Compound & Symmetry & Case & Functional & Remark & Result \\
\hline
intermetallic TiZnSn$_{6}$ & P$\bar{3}$ & - & r2SCAN & - & E$_{form}$ -0.03 eV atom⁻¹ \\
zirconium molybdenum oxide (ZrMo$_{2}$O$_{7}$) & P2$_{1}$/c & - & r2SCAN+rVV10 & - & volume 11.6 Å³/atom \\
zirconium niobium silicide (ZrNbSi$_{2}$) & Pmn2$_{1}$ & - & r2SCAN & - & volume 16.4 Å³/atom \\
intermetallic ZrFeBi & F$\bar{4}$3m & double counting: fixed, bands: pbesol, kelvin: 600 & PBEsol+DMFT at 600 K with a fixed double counting, paramagnetic & - & paramagnetic DMFT band gap 0.0 eV; DMFT quasiparticle mass enhancement m*/m$_{b}$ 2.64; DMFT electronic specific heat coefficient per formula unit 41.1 mJ/(mol K²); largest dynamically screened local magnetic moment along a single axis in the paramagnetic phase (DMFT) 1.15 μ_B; maximum root-mean-square z component of the instantaneous local moment in DMFT 1.94 μ_B \\
sodium fluoride (NaF$_{3}$) & R$\bar{3}$m & - & G0W0@HSE06 & - & lowest direct HSE06+G0W0 bandgap 7.62 eV; G0W0 offset of the lowest direct gap above the band gap (HSE06 starting point) 0.00 eV \\
barium platinum iodide (BaPtI$_{4}$) & I4/mcm & - & r2SCAN & - & bulk modulus 24 GPa \\
Sr$_{2}$Ca$_{2}$MnTiGe$_{2}$O$_{12}$ & P1 & - & r2SCAN & - & maximum local moment m$_{max}$ 2.48 μ_B; saturation magnetization 0.00 T; E(lowest non-FM order) − E(FM) -2 meV per magnetic atom \\
Ti4CoPd11 & Amm2 & - & PBEsol & - & modulus of rigidity 92 GPa; modulus of elasticity in tension 241 GPa \\
NaMn(SO$_{4}$)$_{2}$ & C2/m & - & r2SCAN+U & - & E$_{form}$ -1.80 eV atom⁻¹ \\
HgSn2As2 & P-3m1 & - & r2SCAN+rVV10 & - & magnetic moment per atom 0.00 μ_B/atom \\
intermetallic VCrAl$_{4}$ & C2 & - & r2SCAN & - & modulus of rigidity 65 GPa; modulus of elasticity in tension 160 GPa \\
CrPoI & F$\bar{4}$3m & - & HSE06 & - & calculated band gap E$_{g}$ 1.05 eV \\
ZrAsP & P4/nmm & - & the learned potential PET-MAD, at its own relaxed structure and not DFT's & - & volume after relaxation with a machine learning potential 17.81 Å³/atom; formation energy from a machine learning potential at its own optimized geometries -1.013 eV atom⁻¹; machine-learned force field energy above the hull of competing phases at MLFF-optimised geometries 31 meV/atom \\
BiMoO3 & R3c & - & HSE06 & - & calculated minimum direct band gap 1.51 eV \\
copper vanadium sulfide (Cu$_{3}$VS$_{3}$) & P6$_{3}$/mmc & - & r2SCAN+rVV10 & the magnetic order is undecided & magnetic moment per atom 0.00 μ_B/atom \\
cobalt aluminum silicide (Co$_{8}$AlSi$_{4}$) & R$\bar{3}$m & - & r2SCAN & - & magnetic moment per atom 0.68 μ_B/atom \\